Relaxed structures from a DFT study of Si at the coincidence interface of Ru(0001) with TiN(001)

They can include metastable forms and reference structures, such as a clean host or a free molecule. Learned potentials proposed many of the starting structures, and made any amorphous part.

A periodic cell (N44Ru95SiTi44), relaxed in r2SCAN with the first 38 atoms held:
184
Lattice="-2.7043 9.368 0 -10.8172 0 0 -0.429 -0.5017 21.4518" pbc="T T T"
Ti -2.168 0.465 18.149
N -4.201 0.799 18.135
Ti -6.295 1.341 18.107
N -8.354 1.766 18.148
Ti -3.885 2.95 18.144
N -5.932 3.42 18.097
Ti -7.97 3.885 18.119
Ti -5.561 5.494 18.135
N -7.658 6.037 18.132
Ti -9.691 6.379 18.146
N -5.207 7.596 18.126
Ti -7.274 8.098 18.121
N -9.36 8.602 18.129
N -10.891 -0.011 18.208
Ti -10.409 2.086 18.245
N -1.807 2.53 18.185
N -10.05 4.297 18.181
Ti -12.274 4.745 18.24
N -3.506 5.061 18.154
N -11.797 6.827 18.204
Ti -3.165 7.312 18.187
Ti -11.395 8.887 18.195
Ru -6.598 -0.209 20.249
Ru -7.976 2.171 20.239
Ru -5.228 7.061 20.241
Ru -3.906 0.036 20.282
Ru -2.406 2.287 20.295
Ru -9.383 4.516 20.277
Ru -3.836 4.66 20.254
Ru -7.951 6.779 20.281
Ru -1.024 -0.087 20.388
Ru -5.298 2.245 20.419
Ru -6.622 4.506 20.42
Ru -10.725 6.883 20.445
Ru -9.309 -0.116 20.604
Ru -13.286 6.917 20.571
Ru -10.657 2.24 20.667
Ru -11.979 4.565 20.661
Ru -4.785 1.169 0.983
Ru -2.073 1.171 1.023
Ru -3.429 3.524 1.037
Ru -7.493 5.829 1.012
Ru -4.785 5.886 1.01
Ru -8.828 8.169 1
Ru -6.141 8.226 0.953
Ru -7.459 1.162 1.065
Ru -8.816 3.525 1.121
Ru -6.146 3.497 1.051
Ru -3.451 8.199 1.062
Ru -10.208 1.18 1.206
Ru -11.577 3.512 1.204
Ru -10.171 5.869 1.15
Ru -2.111 5.858 1.156
Ru -11.546 8.211 1.187
Ru -6.118 0.38 3.166
Ru -3.419 0.381 3.164
Ru -0.743 0.375 3.236
Ru -7.476 2.723 3.184
Ru -4.77 2.725 3.175
Ru -2.096 2.709 3.21
Ru -8.831 5.073 3.203
Ru -6.118 5.075 3.175
Ru -3.444 5.064 3.202
Ru -10.183 7.42 3.223
Ru -7.469 7.421 3.154
Ru -4.788 7.416 3.173
Ru -8.834 0.396 3.256
Ru -10.186 2.739 3.267
Ru -11.543 5.085 3.267
Ru -12.907 7.417 3.264
Ru -7.475 1.158 5.324
Ru -4.754 1.154 5.276
Ru -8.837 3.517 5.348
Ru -6.119 3.499 5.301
Ru -3.39 3.527 5.341
Ru -7.486 5.848 5.274
Ru -4.736 5.869 5.329
Ru -8.832 8.194 5.299
Ru -6.095 8.204 5.312
Ru -10.189 1.166 5.397
Ru -2.046 1.169 5.387
Ru -11.543 3.51 5.377
Ru -10.183 5.86 5.377
Ru -2.08 5.855 5.389
Ru -11.548 8.203 5.392
Ru -3.416 8.198 5.394
Ru -6.096 5.088 7.342
Ru -7.454 7.408 7.327
Ru -6.118 0.378 7.37
Ru -7.497 2.703 7.394
Ru -4.717 2.704 7.369
Ru -8.84 5.059 7.439
Ru -3.382 0.38 7.467
Ru -2.062 2.709 7.546
Ru -10.154 2.76 7.535
Ru -11.511 5.081 7.527
Ru -10.205 7.427 7.49
Ru -4.767 7.392 7.535
Ru -8.816 0.425 7.568
Ru -0.69 0.353 7.598
Ru -3.429 5.049 7.552
Ru -12.875 7.404 7.59
Si -6.074 3.525 9.165
Ru -7.463 5.905 9.34
Ru -4.764 1.128 9.41
Ru -8.773 8.18 9.408
Ru -7.336 1.209 9.613
Ru -11.43 3.569 9.592
Ru -1.989 5.789 9.63
Ru -6.246 8.201 9.58
Ru -10.109 1.313 9.717
Ru -4.912 5.753 9.719
Ru -2.044 1.017 9.766
Ru -3.499 3.411 9.751
Ru -8.621 3.604 9.778
Ru -10.115 5.919 9.782
Ru -3.386 8.004 9.751
Ru -11.476 8.334 9.753
Ti -4.157 0.811 11.825
N -6.354 1.296 11.796
N -3.833 3.054 11.848
Ti -5.936 3.39 11.777
N -8.078 3.831 11.846
N -5.537 5.58 11.823
Ti -7.734 6.057 11.788
Ti -5.166 7.644 11.846
N -7.261 8.134 11.806
Ti -9.443 8.605 11.813
Ti -10.877 0.029 11.868
N -2.117 0.521 11.871
Ti -8.457 1.726 11.873
N -10.484 2.093 11.864
Ti -1.764 2.627 11.854
Ti -10.159 4.233 11.883
N -12.224 4.72 11.87
Ti -3.453 5.154 11.865
N -9.789 6.356 11.864
Ti -11.849 6.795 11.899
N -3.13 7.323 11.869
N -11.482 8.888 11.878
N -4.226 0.876 13.913
Ti -6.31 1.316 13.918
Ti -3.848 2.997 13.929
N -5.946 3.426 13.875
Ti -8.034 3.872 13.922
Ti -5.576 5.529 13.91
N -7.66 5.978 13.905
Ti -9.754 6.393 13.95
N -5.204 7.685 13.939
Ti -7.294 8.102 13.933
N -9.38 8.532 13.923
N -10.857 0.018 13.967
Ti -2.127 0.473 13.957
N -8.403 1.716 13.953
Ti -10.498 2.117 13.983
N -1.76 2.58 13.964
N -10.125 4.268 13.971
Ti -12.212 4.71 13.986
N -3.481 5.135 13.955
N -11.844 6.825 13.97
Ti -3.116 7.293 13.98
Ti -11.477 8.921 13.973
Ti -4.213 0.83 16.017
N -6.304 1.297 16.03
N -3.848 2.985 16.044
Ti -5.932 3.418 16.002
N -8.025 3.856 16.033
N -5.569 5.544 16.033
Ti -7.654 6.01 16.015
Ti -5.196 7.644 16.044
N -7.289 8.105 16.036
Ti -9.376 8.57 16.037
Ti -10.852 0.029 16.08
N -2.125 0.435 16.061
Ti -8.396 1.725 16.053
N -10.487 2.145 16.104
Ti -1.753 2.593 16.091
Ti -10.122 4.246 16.092
N -12.2 4.694 16.108
Ti -3.481 5.116 16.059
N -9.745 6.405 16.059
Ti -11.832 6.811 16.075
N -3.104 7.249 16.087
N -11.471 8.959 16.087

A periodic cell (N44Ru95SiTi44), relaxed in r2SCAN with the first 38 atoms held:
184
Lattice="-2.7043 9.368 0 -10.8172 0 0 -0.429 -0.5017 21.4518" pbc="T T T"
Ti -2.168 0.465 18.149
N -4.201 0.799 18.135
Ti -6.295 1.341 18.107
N -8.354 1.766 18.148
Ti -3.885 2.95 18.144
N -5.932 3.42 18.097
Ti -7.97 3.885 18.119
Ti -5.561 5.494 18.135
N -7.658 6.037 18.132
Ti -9.691 6.379 18.146
N -5.207 7.596 18.126
Ti -7.274 8.098 18.121
N -9.36 8.602 18.129
N -10.891 -0.011 18.208
Ti -10.409 2.086 18.245
N -1.807 2.53 18.185
N -10.05 4.297 18.181
Ti -12.274 4.745 18.24
N -3.506 5.061 18.154
N -11.797 6.827 18.204
Ti -3.165 7.312 18.187
Ti -11.395 8.887 18.195
Ru -6.598 -0.209 20.249
Ru -7.976 2.171 20.239
Ru -5.228 7.061 20.241
Ru -3.906 0.036 20.282
Ru -2.406 2.287 20.295
Ru -9.383 4.516 20.277
Ru -3.836 4.66 20.254
Ru -7.951 6.779 20.281
Ru -1.024 -0.087 20.388
Ru -5.298 2.245 20.419
Ru -6.622 4.506 20.42
Ru -10.725 6.883 20.445
Ru -9.309 -0.116 20.604
Ru -13.286 6.917 20.571
Ru -10.657 2.24 20.667
Ru -11.979 4.565 20.661
Ru -4.794 1.173 0.986
Ru -2.084 1.175 1.026
Ru -6.158 3.496 1.037
Ru -3.441 3.528 1.038
Ru -7.499 5.832 1.024
Ru -4.796 5.89 1.012
Ru -8.837 8.174 0.997
Ru -6.15 8.23 0.954
Ru -7.47 1.168 1.066
Ru -8.826 3.53 1.121
Ru -10.182 5.876 1.149
Ru -3.462 8.202 1.062
Ru -10.219 1.182 1.205
Ru -11.59 3.513 1.2
Ru -2.12 5.863 1.153
Ru -11.558 8.214 1.189
Ru -6.136 0.392 3.161
Ru -3.441 0.393 3.169
Ru -0.764 0.385 3.236
Ru -7.496 2.729 3.187
Ru -4.786 2.732 3.177
Ru -2.119 2.718 3.216
Ru -8.846 5.084 3.196
Ru -6.136 5.084 3.175
Ru -3.464 5.072 3.191
Ru -10.203 7.429 3.224
Ru -7.488 7.426 3.156
Ru -4.806 7.424 3.186
Ru -8.853 0.406 3.257
Ru -10.208 2.746 3.263
Ru -11.567 5.091 3.26
Ru -12.93 7.428 3.264
Ru -7.511 1.181 5.333
Ru -4.776 1.175 5.292
Ru -8.857 3.517 5.339
Ru -6.146 3.506 5.279
Ru -7.502 5.859 5.297
Ru -4.775 5.884 5.327
Ru -8.864 8.205 5.284
Ru -6.117 8.215 5.308
Ru -10.225 1.178 5.392
Ru -2.078 1.182 5.391
Ru -11.571 3.521 5.376
Ru -3.416 3.539 5.369
Ru -10.224 5.883 5.353
Ru -2.105 5.873 5.383
Ru -11.574 8.217 5.396
Ru -3.457 8.21 5.395
Ru -7.495 7.442 7.332
Ru -6.148 0.389 7.354
Ru -7.527 2.737 7.399
Ru -4.757 2.741 7.381
Ru -8.894 5.069 7.399
Ru -6.116 5.075 7.357
Ru -3.428 0.39 7.497
Ru -10.191 2.779 7.546
Ru -11.54 5.114 7.516
Ru -3.464 5.089 7.526
Ru -10.234 7.441 7.483
Ru -8.877 0.437 7.554
Ru -0.736 0.373 7.608
Ru -2.081 2.719 7.551
Ru -12.917 7.423 7.582
Ru -4.824 7.409 7.569
Si -7.517 5.875 9.167
Ru -6.116 3.469 9.338
Ru -4.857 1.217 9.425
Ru -8.832 8.255 9.398
Ru -7.404 1.204 9.552
Ru -11.483 3.62 9.596
Ru -1.965 5.866 9.617
Ru -6.295 8.194 9.626
Ru -10.159 1.369 9.742
Ru -8.706 3.627 9.729
Ru -2.1 1.026 9.762
Ru -3.469 3.443 9.756
Ru -5.103 5.804 9.781
Ru -10.129 5.972 9.769
Ru -3.453 8.002 9.754
Ru -11.542 8.323 9.773
Ti -4.15 0.799 11.812
N -6.321 1.279 11.809
N -3.798 3.045 11.848
Ti -5.844 3.369 11.795
N -8.051 3.82 11.822
Ti -3.44 5.164 11.841
Ti -7.672 5.973 11.781
N -7.238 8.114 11.796
Ti -9.43 8.591 11.82
Ti -10.859 0.009 11.864
N -2.105 0.512 11.877
Ti -8.424 1.74 11.856
N -10.459 2.075 11.867
Ti -1.745 2.614 11.864
Ti -10.142 4.234 11.882
N -12.189 4.697 11.876
N -5.52 5.566 11.855
N -9.759 6.344 11.858
Ti -11.818 6.773 11.901
N -3.111 7.305 11.858
Ti -5.152 7.656 11.873
N -11.469 8.879 11.874
N -4.208 0.863 13.915
Ti -6.298 1.298 13.931
N -8.386 1.709 13.946
Ti -3.824 2.996 13.94
N -5.93 3.415 13.9
Ti -8.013 3.859 13.918
Ti -5.555 5.522 13.925
N -7.647 5.968 13.881
Ti -9.734 6.387 13.943
N -5.19 7.679 13.947
Ti -7.284 8.084 13.917
N -9.364 8.519 13.919
N -10.843 0.009 13.965
Ti -2.115 0.47 13.962
Ti -10.48 2.106 13.979
N -1.741 2.571 13.967
N -10.106 4.258 13.968
Ti -12.198 4.694 13.985
N -3.462 5.128 13.951
N -11.827 6.815 13.972
Ti -3.099 7.28 13.979
Ti -11.464 8.92 13.964
Ti -4.206 0.827 16.022
N -6.296 1.293 16.034
N -3.84 2.981 16.047
Ti -5.926 3.41 16.006
N -8.018 3.851 16.034
N -5.562 5.539 16.035
Ti -7.65 6.003 16.01
Ti -5.189 7.647 16.042
N -7.282 8.101 16.032
Ti -9.369 8.563 16.032
Ti -10.842 0.022 16.08
N -2.116 0.432 16.062
Ti -8.389 1.727 16.054
N -10.478 2.141 16.103
Ti -1.744 2.588 16.092
Ti -10.113 4.246 16.088
N -12.191 4.69 16.108
Ti -3.472 5.115 16.064
N -9.738 6.401 16.056
Ti -11.825 6.804 16.076
N -3.097 7.245 16.087
N -11.464 8.955 16.084

A periodic cell (N44Ru95SiTi44), relaxed in r2SCAN with the first 38 atoms held:
184
Lattice="-2.7043 9.368 0 -10.8172 0 0 -0.429 -0.5017 21.4518" pbc="T T T"
Ti -2.168 0.465 18.149
N -4.201 0.799 18.135
Ti -6.295 1.341 18.107
N -8.354 1.766 18.148
Ti -3.885 2.95 18.144
N -5.932 3.42 18.097
Ti -7.97 3.885 18.119
Ti -5.561 5.494 18.135
N -7.658 6.037 18.132
Ti -9.691 6.379 18.146
N -5.207 7.596 18.126
Ti -7.274 8.098 18.121
N -9.36 8.602 18.129
N -10.891 -0.011 18.208
Ti -10.409 2.086 18.245
N -1.807 2.53 18.185
N -10.05 4.297 18.181
Ti -12.274 4.745 18.24
N -3.506 5.061 18.154
N -11.797 6.827 18.204
Ti -3.165 7.312 18.187
Ti -11.395 8.887 18.195
Ru -6.598 -0.209 20.249
Ru -7.976 2.171 20.239
Ru -5.228 7.061 20.241
Ru -3.906 0.036 20.282
Ru -2.406 2.287 20.295
Ru -9.383 4.516 20.277
Ru -3.836 4.66 20.254
Ru -7.951 6.779 20.281
Ru -1.024 -0.087 20.388
Ru -5.298 2.245 20.419
Ru -6.622 4.506 20.42
Ru -10.725 6.883 20.445
Ru -9.309 -0.116 20.604
Ru -13.286 6.917 20.571
Ru -10.657 2.24 20.667
Ru -11.979 4.565 20.661
Ru -4.799 1.178 0.988
Ru -2.092 1.178 1.028
Ru -6.166 3.502 1.038
Ru -3.451 3.533 1.039
Ru -7.508 5.835 1.008
Ru -4.804 5.894 1.013
Ru -8.845 8.179 1.012
Ru -6.162 8.234 0.957
Ru -7.476 1.174 1.065
Ru -8.836 3.536 1.123
Ru -10.188 5.879 1.149
Ru -2.131 5.863 1.147
Ru -3.469 8.21 1.06
Ru -10.23 1.186 1.206
Ru -11.599 3.515 1.2
Ru -11.568 8.221 1.186
Ru -6.147 0.4 3.165
Ru -3.458 0.401 3.182
Ru -0.781 0.397 3.247
Ru -7.51 2.744 3.185
Ru -4.803 2.745 3.181
Ru -2.135 2.728 3.216
Ru -8.86 5.089 3.2
Ru -6.148 5.092 3.179
Ru -3.483 5.081 3.196
Ru -10.213 7.44 3.21
Ru -7.501 7.435 3.162
Ru -4.825 7.436 3.169
Ru -8.872 0.417 3.257
Ru -10.223 2.757 3.268
Ru -11.583 5.095 3.254
Ru -12.952 7.436 3.252
Ru -7.541 1.197 5.311
Ru -4.79 1.193 5.292
Ru -6.161 3.528 5.293
Ru -10.233 5.874 5.34
Ru -7.527 5.865 5.278
Ru -8.878 8.213 5.304
Ru -6.154 8.232 5.317
Ru -10.248 1.195 5.399
Ru -2.119 1.191 5.398
Ru -11.601 3.529 5.379
Ru -8.887 3.542 5.355
Ru -3.444 3.548 5.371
Ru -4.789 5.907 5.351
Ru -2.124 5.883 5.371
Ru -11.611 8.241 5.361
Ru -3.476 8.227 5.393
Ru -6.183 0.434 7.332
Ru -6.14 5.116 7.342
Ru -7.551 2.747 7.392
Ru -4.796 2.759 7.424
Ru -8.916 5.099 7.424
Ru -10.291 7.433 7.41
Ru -7.512 7.44 7.361
Ru -3.49 0.399 7.549
Ru -8.905 0.451 7.545
Ru -11.57 5.125 7.514
Ru -3.468 5.099 7.522
Ru -4.854 7.463 7.534
Ru -0.783 0.391 7.613
Ru -2.123 2.728 7.569
Ru -10.246 2.801 7.558
Ru -12.93 7.464 7.558
Si -8.975 8.248 9.191
Ru -6.203 3.591 9.344
Ru -7.493 5.823 9.336
Ru -4.928 1.244 9.493
Ru -7.466 1.259 9.519
Ru -11.534 3.677 9.64
Ru -2.029 5.911 9.579
Ru -10.24 1.342 9.737
Ru -3.523 3.453 9.733
Ru -8.764 3.596 9.72
Ru -4.925 5.855 9.716
Ru -3.39 8.122 9.721
Ru -2.171 0.992 9.79
Ru -10.127 5.996 9.775
Ru -6.601 8.213 9.774
Ru -11.557 8.357 9.77
Ti -4.13 0.806 11.85
N -6.284 1.261 11.777
N -3.783 3.042 11.85
Ti -5.835 3.334 11.763
N -8.048 3.796 11.823
N -5.482 5.572 11.819
Ti -7.64 5.992 11.793
Ti -5.125 7.658 11.837
N -7.217 8.093 11.845
Ti -9.374 8.543 11.817
Ti -10.82 -0.007 11.897
N -2.083 0.493 11.885
Ti -8.412 1.713 11.855
N -10.447 2.058 11.87
Ti -1.735 2.584 11.852
Ti -10.119 4.232 11.882
N -12.16 4.661 11.861
Ti -3.412 5.156 11.856
N -9.727 6.347 11.858
Ti -11.804 6.762 11.893
N -3.079 7.3 11.863
N -11.439 8.867 11.876
N -4.193 0.859 13.928
Ti -6.285 1.286 13.921
N -8.367 1.697 13.941
Ti -3.814 2.999 13.943
N -5.916 3.409 13.891
Ti -7.995 3.846 13.915
Ti -5.537 5.516 13.912
N -7.626 5.954 13.905
Ti -9.716 6.378 13.945
N -5.168 7.669 13.94
Ti -7.258 8.074 13.938
N -9.348 8.513 13.902
N -10.825 0 13.976
Ti -2.1 0.458 13.963
Ti -10.463 2.104 13.98
N -1.728 2.561 13.965
N -10.09 4.249 13.968
Ti -12.181 4.679 13.98
N -3.446 5.12 13.95
N -11.809 6.805 13.967
Ti -3.087 7.267 13.979
Ti -11.439 8.907 13.966
Ti -4.198 0.829 16.021
N -6.289 1.29 16.031
N -3.833 2.977 16.047
Ti -5.917 3.406 16.01
N -8.009 3.846 16.034
N -5.554 5.536 16.033
Ti -7.64 5.991 16.014
Ti -5.183 7.641 16.047
N -7.272 8.095 16.035
Ti -9.362 8.558 16.024
Ti -10.831 0.016 16.08
N -2.109 0.427 16.064
Ti -8.381 1.723 16.051
N -10.471 2.136 16.103
Ti -1.735 2.584 16.093
Ti -10.106 4.244 16.09
N -12.183 4.685 16.106
Ti -3.465 5.11 16.059
N -9.731 6.396 16.058
Ti -11.816 6.799 16.073
N -3.088 7.24 16.088
N -11.456 8.95 16.083

A periodic cell (N44Ru95SiTi44), relaxed in r2SCAN with the first 38 atoms held:
184
Lattice="-2.7043 9.368 0 -10.8172 0 0 -0.429 -0.5017 21.4518" pbc="T T T"
Ti -2.168 0.465 18.149
N -4.201 0.799 18.135
Ti -6.295 1.341 18.107
N -8.354 1.766 18.148
Ti -3.885 2.95 18.144
N -5.932 3.42 18.097
Ti -7.97 3.885 18.119
Ti -5.561 5.494 18.135
N -7.658 6.037 18.132
Ti -9.691 6.379 18.146
N -5.207 7.596 18.126
Ti -7.274 8.098 18.121
N -9.36 8.602 18.129
N -10.891 -0.011 18.208
Ti -10.409 2.086 18.245
N -1.807 2.53 18.185
N -10.05 4.297 18.181
Ti -12.274 4.745 18.24
N -3.506 5.061 18.154
N -11.797 6.827 18.204
Ti -3.165 7.312 18.187
Ti -11.395 8.887 18.195
Ru -6.598 -0.209 20.249
Ru -7.976 2.171 20.239
Ru -5.228 7.061 20.241
Ru -3.906 0.036 20.282
Ru -2.406 2.287 20.295
Ru -9.383 4.516 20.277
Ru -3.836 4.66 20.254
Ru -7.951 6.779 20.281
Ru -1.024 -0.087 20.388
Ru -5.298 2.245 20.419
Ru -6.622 4.506 20.42
Ru -10.725 6.883 20.445
Ru -9.309 -0.116 20.604
Ru -13.286 6.917 20.571
Ru -10.657 2.24 20.667
Ru -11.979 4.565 20.661
Ru -4.782 1.174 0.997
Ru -2.068 1.173 1.022
Ru -6.147 3.494 1.041
Ru -3.426 3.524 1.031
Ru -7.49 5.829 1.016
Ru -4.782 5.886 1.007
Ru -8.824 8.168 0.994
Ru -6.14 8.224 0.951
Ru -7.458 1.162 1.071
Ru -8.813 3.523 1.12
Ru -3.449 8.2 1.057
Ru -10.202 1.179 1.206
Ru -11.574 3.511 1.205
Ru -10.168 5.871 1.15
Ru -2.104 5.859 1.155
Ru -11.542 8.21 1.187
Ru -6.111 0.381 3.165
Ru -3.417 0.384 3.159
Ru -0.731 0.375 3.231
Ru -7.472 2.72 3.189
Ru -4.764 2.726 3.182
Ru -2.092 2.71 3.218
Ru -8.825 5.071 3.201
Ru -6.111 5.078 3.173
Ru -3.441 5.065 3.185
Ru -10.18 7.419 3.225
Ru -7.465 7.417 3.16
Ru -4.779 7.411 3.168
Ru -8.825 0.396 3.256
Ru -10.179 2.739 3.275
Ru -11.535 5.083 3.268
Ru -12.898 7.417 3.261
Ru -7.472 1.168 5.338
Ru -4.745 1.16 5.302
Ru -6.127 3.497 5.28
Ru -3.38 3.526 5.343
Ru -7.474 5.851 5.287
Ru -4.726 5.873 5.333
Ru -8.818 8.18 5.287
Ru -6.096 8.19 5.284
Ru -10.176 1.165 5.399
Ru -2.028 1.181 5.356
Ru -11.538 3.505 5.383
Ru -8.816 3.5 5.364
Ru -10.181 5.865 5.379
Ru -2.062 5.859 5.385
Ru -11.533 8.204 5.407
Ru -3.406 8.195 5.385
Ru -6.075 5.084 7.318
Ru -7.446 7.407 7.347
Ru -3.347 0.349 7.398
Ru -6.113 0.36 7.375
Ru -7.468 2.695 7.44
Ru -4.733 2.751 7.372
Ru -8.839 5.052 7.431
Ru -10.151 2.746 7.546
Ru -11.506 5.082 7.526
Ru -3.404 5.051 7.52
Ru -10.181 7.432 7.512
Ru -4.761 7.413 7.527
Ru -8.792 0.426 7.566
Ru -0.686 0.356 7.588
Ru -2.059 2.696 7.551
Ru -12.859 7.406 7.589
Si -4.65 1.189 9.2
Ru -6.107 3.605 9.343
Ru -7.426 5.823 9.33
Ru -8.758 8.169 9.444
Ru -11.465 3.553 9.589
Ru -1.96 5.817 9.627
Ru -6.214 8.179 9.582
Ru -10.154 1.291 9.714
Ru -8.687 3.534 9.744
Ru -4.885 5.834 9.711
Ru -3.367 8.039 9.732
Ru -2.016 1.045 9.757
Ru -7.048 1.231 9.763
Ru -3.492 3.353 9.774
Ru -10.094 5.938 9.751
Ru -11.462 8.317 9.766
Ti -7.741 6.065 11.748
Ti -4.194 0.827 11.808
N -6.368 1.297 11.835
Ti -5.928 3.393 11.786
N -8.101 3.815 11.831
Ti -3.462 5.151 11.849
N -5.531 5.592 11.819
N -7.283 8.144 11.786
Ti -9.464 8.58 11.839
Ti -10.894 0.028 11.887
N -2.138 0.526 11.872
Ti -8.476 1.706 11.857
N -10.502 2.085 11.868
Ti -1.769 2.625 11.874
N -3.851 3.043 11.857
Ti -10.168 4.23 11.888
N -12.229 4.714 11.869
N -9.794 6.351 11.859
Ti -11.854 6.791 11.895
N -3.134 7.324 11.87
Ti -5.169 7.662 11.861
N -11.499 8.886 11.882
N -4.234 0.872 13.893
Ti -6.327 1.31 13.933
Ti -3.859 3 13.935
N -5.958 3.432 13.897
Ti -8.037 3.868 13.911
Ti -5.585 5.537 13.91
N -7.666 5.976 13.897
N -5.213 7.69 13.937
Ti -7.301 8.107 13.92
N -9.389 8.529 13.931
N -10.867 0.017 13.974
Ti -2.144 0.472 13.955
N -8.415 1.715 13.95
Ti -10.496 2.121 13.987
N -1.768 2.579 13.971
N -10.13 4.266 13.968
Ti -12.219 4.709 13.986
N -3.489 5.135 13.951
Ti -9.755 6.381 13.956
N -11.849 6.821 13.971
Ti -3.123 7.286 13.981
Ti -11.489 8.918 13.974
Ti -4.216 0.831 16.009
N -6.308 1.297 16.031
N -3.851 2.985 16.045
Ti -5.939 3.426 16.007
N -8.028 3.855 16.033
N -5.574 5.544 16.032
Ti -7.655 6.01 16.02
Ti -5.2 7.645 16.04
N -7.292 8.104 16.033
Ti -9.379 8.559 16.036
Ti -10.857 0.03 16.081
N -2.129 0.435 16.063
Ti -8.398 1.723 16.058
N -10.49 2.144 16.107
Ti -1.757 2.592 16.091
Ti -10.122 4.25 16.088
N -12.203 4.693 16.108
Ti -3.485 5.114 16.062
N -9.748 6.404 16.06
Ti -11.838 6.81 16.077
N -3.108 7.247 16.089
N -11.474 8.958 16.087

A periodic cell (N44Ru95SiTi44), relaxed in r2SCAN with the first 38 atoms held:
184
Lattice="-2.7043 9.368 0 -10.8172 0 0 -0.429 -0.5017 21.4518" pbc="T T T"
Ti -2.168 0.465 18.149
N -4.201 0.799 18.135
Ti -6.295 1.341 18.107
N -8.354 1.766 18.148
Ti -3.885 2.95 18.144
N -5.932 3.42 18.097
Ti -7.97 3.885 18.119
Ti -5.561 5.494 18.135
N -7.658 6.037 18.132
Ti -9.691 6.379 18.146
N -5.207 7.596 18.126
Ti -7.274 8.098 18.121
N -9.36 8.602 18.129
N -10.891 -0.011 18.208
Ti -10.409 2.086 18.245
N -1.807 2.53 18.185
N -10.05 4.297 18.181
Ti -12.274 4.745 18.24
N -3.506 5.061 18.154
N -11.797 6.827 18.204
Ti -3.165 7.312 18.187
Ti -11.395 8.887 18.195
Ru -6.598 -0.209 20.249
Ru -7.976 2.171 20.239
Ru -5.228 7.061 20.241
Ru -3.906 0.036 20.282
Ru -2.406 2.287 20.295
Ru -9.383 4.516 20.277
Ru -3.836 4.66 20.254
Ru -7.951 6.779 20.281
Ru -1.024 -0.087 20.388
Ru -5.298 2.245 20.419
Ru -6.622 4.506 20.42
Ru -10.725 6.883 20.445
Ru -9.309 -0.116 20.604
Ru -13.286 6.917 20.571
Ru -10.657 2.24 20.667
Ru -11.979 4.565 20.661
Ru -4.791 1.174 0.986
Ru -2.081 1.174 1.024
Ru -6.155 3.499 1.038
Ru -3.439 3.528 1.036
Ru -7.498 5.832 1.012
Ru -4.794 5.892 1.003
Ru -8.834 8.173 0.999
Ru -6.149 8.229 0.954
Ru -7.465 1.167 1.065
Ru -8.822 3.529 1.117
Ru -10.175 5.874 1.143
Ru -3.46 8.204 1.06
Ru -10.216 1.182 1.2
Ru -11.587 3.513 1.198
Ru -2.117 5.86 1.155
Ru -11.551 8.217 1.184
Ru -8.844 0.409 3.25
Ru -6.127 0.388 3.164
Ru -3.436 0.393 3.172
Ru -0.76 0.388 3.227
Ru -7.488 2.731 3.181
Ru -4.785 2.731 3.175
Ru -2.114 2.718 3.211
Ru -8.836 5.082 3.19
Ru -6.13 5.084 3.174
Ru -3.464 5.074 3.192
Ru -12.927 7.428 3.248
Ru -10.191 7.431 3.217
Ru -7.481 7.427 3.161
Ru -4.803 7.425 3.176
Ru -10.197 2.746 3.257
Ru -11.557 5.089 3.253
Ru -7.5 1.176 5.331
Ru -4.768 1.175 5.296
Ru -8.856 3.523 5.346
Ru -6.14 3.517 5.288
Ru -3.414 3.523 5.344
Ru -10.197 5.882 5.341
Ru -7.497 5.854 5.284
Ru -4.777 5.893 5.327
Ru -8.853 8.198 5.304
Ru -6.111 8.218 5.32
Ru -10.214 1.174 5.385
Ru -2.07 1.178 5.388
Ru -11.567 3.507 5.356
Ru -2.098 5.873 5.378
Ru -11.548 8.219 5.363
Ru -3.446 8.211 5.384
Ru -7.475 7.423 7.343
Ru -6.139 0.396 7.361
Ru -7.52 2.728 7.395
Ru -4.753 2.738 7.391
Ru -8.889 5.077 7.428
Ru -6.121 5.091 7.36
Ru -3.41 0.397 7.502
Ru -2.084 2.717 7.537
Ru -10.194 2.769 7.519
Ru -11.531 5.101 7.457
Ru -3.474 5.058 7.482
Ru -12.898 7.447 7.505
Ru -10.232 7.44 7.49
Ru -8.862 0.431 7.561
Ru -0.718 0.352 7.606
Ru -4.78 7.424 7.563
Ru -6.144 3.512 9.332
Ru -7.502 5.872 9.331
Ru -4.831 1.201 9.434
Si -2.078 5.75 9.358
Ru -8.812 8.228 9.39
Ru -7.398 1.209 9.562
Ru -11.501 3.595 9.554
Ru -6.269 8.174 9.616
Ru -10.163 1.356 9.73
Ru -8.773 3.6 9.719
Ru -4.982 5.783 9.727
Ru -2.052 1.012 9.777
Ru -3.447 3.439 9.761
Ru -10.155 5.947 9.767
Ru -3.315 7.858 9.817
Ru -11.459 8.374 9.773
Ti -4.144 0.796 11.818
N -6.332 1.283 11.803
Ti -5.833 3.399 11.756
N -8.085 3.823 11.821
Ti -3.4 5.167 11.847
N -5.511 5.574 11.832
Ti -7.727 6.015 11.769
Ti -11.882 6.746 11.848
N -7.238 8.123 11.803
Ti -9.441 8.589 11.809
Ti -10.861 0.014 11.858
N -2.098 0.513 11.875
Ti -8.434 1.763 11.859
N -10.47 2.08 11.875
Ti -1.749 2.637 11.862
N -3.8 3.05 11.853
Ti -10.181 4.249 11.882
N -9.784 6.347 11.852
N -3.112 7.306 11.904
Ti -5.153 7.635 11.859
N -11.472 8.879 11.874
N -12.202 4.692 12.032
N -4.211 0.867 13.913
Ti -6.302 1.311 13.918
N -8.389 1.714 13.945
Ti -3.833 2.992 13.945
N -5.934 3.422 13.891
Ti -8.017 3.873 13.915
Ti -5.561 5.521 13.916
N -7.653 5.973 13.9
Ti -9.748 6.396 13.947
N -5.193 7.678 13.943
Ti -7.289 8.088 13.925
N -9.372 8.526 13.917
N -10.845 0.011 13.965
Ti -2.117 0.467 13.957
Ti -10.48 2.103 13.986
N -1.745 2.568 13.976
N -10.109 4.259 13.977
Ti -12.197 4.699 14.025
N -3.474 5.127 13.961
N -11.83 6.821 13.963
Ti -3.096 7.286 13.994
Ti -11.464 8.912 13.95
Ti -4.209 0.827 16.019
N -6.298 1.295 16.03
N -3.843 2.982 16.048
Ti -5.929 3.413 16.01
N -8.019 3.854 16.033
N -5.565 5.539 16.035
Ti -7.649 6.004 16.016
Ti -5.194 7.646 16.045
N -7.285 8.101 16.033
Ti -9.369 8.566 16.033
Ti -10.844 0.023 16.082
N -2.119 0.431 16.062
Ti -8.389 1.728 16.051
N -10.478 2.14 16.108
Ti -1.743 2.585 16.1
Ti -10.114 4.244 16.098
N -12.192 4.691 16.136
Ti -3.477 5.116 16.069
N -9.741 6.404 16.057
Ti -11.827 6.807 16.084
N -3.098 7.246 16.091
N -11.465 8.957 16.08
